First-principles data

* Ba2Sr5Mg (Pbam): r²SCAN nearest neighbours (Sr–Mg) 3.72 Å, nearest neighbours (Ba–Mg) 3.77 Å, nearest neighbours (Sr–Sr) 4.22 Å
* Al3Be8Tc (P3m1): r²SCAN formation energy -0.20 eV/atom
* Ru3FeV4 (Pmmm): r²SCAN magnetisation 0.056 T, spin polarisation at Fermi level -45 %
* KNOF2 (Pnma): r²SCAN shear modulus 8.8 GPa, Young's modulus 22.9 GPa, Poisson ratio 0.30, density 2.27 g/cm³, hydrostatic bulk modulus 17.8 GPa, universal anisotropy index 0.84
* CdBa2PoO6 (Fm-3m): r²SCAN volume 15.6 Å³/atom
* Be2Si2AsP3 (C2): r²SCAN mean electron effective mass 0.41 m_e
* Dy2GeAt2 (R-3m): HSE (remark: 4f levels left out) calculated least direct gap 0.94 eV
* CeAgKBr6 (P-31c): HSE calculated least direct gap 1.87 eV, calculated band gap with spin-orbit coupling 1.76 eV
* CoZr2Hf (Pnma): r²SCAN colour CIELAB (L*) 80, colour CIELAB (a*) -1, colour CIELAB (b*) 1, colour CIELAB (C*) 2
* Al5PdCa (P4/mmm): r²SCAN formation energy -0.40 eV/atom
* NpCaLi2Br8 (P-1): r2SCAN+rVV10 volume 30.6 Å³/atom
* C4H4IN3 (Cmce): r2SCAN+rVV10 mean electron effective mass 2.70 m_e
* AlPtLaN (P4/nmm): r²SCAN states at the Fermi level per eV per atom of its element (La 5d) 0.40, states at the Fermi level per eV per atom of its element (La 4f) 0.077, states at the Fermi level per eV per atom of its element (Pt 5d) 0.19, states at the Fermi level per eV per atom of its element (Al 3p) 0.29, states at the Fermi level per eV per atom of its element (N 2p) 0.14
* La2Ni3ZnSn4 (P-4m2): r²SCAN states at the Fermi level per eV per atom of its element (La 5d) 0.61, states at the Fermi level per eV per atom of its element (La 4f) 0.093, states at the Fermi level per eV per atom of its element (Ni 3d) 0.50, states at the Fermi level per eV per atom of its element (Zn 3d) 0.010, states at the Fermi level per eV per atom of its element (Sn 5s) 0.032, states at the Fermi level per eV per atom of its element (Sn 5p) 0.29
* CaZn2As2O8 (P-1): r²SCAN elastic constant (C45) -2.8 GPa, elastic constant (C46) -2.4 GPa, elastic constant (C56) -10.8 GPa
* Rb4AcU3Te8 (R-3m): r2SCAN+rVV10 other spins edge below the valence band top 1.55 eV, other spins edge above the conduction band bottom 0.35 eV
* InCuIrZr (F-43m): r²SCAN volume 16.9 Å³/atom
* Ga2Ni4LaSr2 (C2/m): r²SCAN states at the Fermi level per eV per atom of its element (Sr 4d) 0.41, states at the Fermi level per eV per atom of its element (La 5d) 0.58, states at the Fermi level per eV per atom of its element (La 4f) 0.077, states at the Fermi level per eV per atom of its element (Ni 3d) 0.47, states at the Fermi level per eV per atom of its element (Ga 4s) 0.030, states at the Fermi level per eV per atom of its element (Ga 4p) 0.58
* Sn3AgPt4La2 (P-4m2): r²SCAN mean interband ε2 from 800 to 2500 nm 31
* Y3Cu2Ga (P-3m1): r²SCAN permittivity at 633 nm (ε1) 0.83, permittivity at 633 nm (ε2) 14
* Cu2U3Sb3 (P63/mmc): r²SCAN electrons per atom (filled shells, U 6d) 2.5, electrons per atom (filled shells, U 5f) 3.1, band centre from the Fermi level (filled shells, U 5f) -0.60 eV, electrons per atom (filled shells, Cu 3d) 9.7, band centre from the Fermi level (filled shells, Cu 3d) -3.55 eV, electrons per atom (filled shells, Sb 5s) 1.4
* In3Te (P4/mmm): r2SCAN+rVV10 band centre from the Fermi level (filled shells, Te 5p) -2.90 eV
* InAuY2 (Fm-3m): r²SCAN mean Bader basin volume (Y) 16.9 Å³, mean Bader basin volume (Au) 33.0 Å³, mean Bader basin volume (In) 33.2 Å³
* LuO3H3 (R-3): HSE calculated least direct gap 6.67 eV, calculated band gap with spin-orbit coupling 6.58 eV, calculated least direct gap with spin-orbit coupling 6.62 eV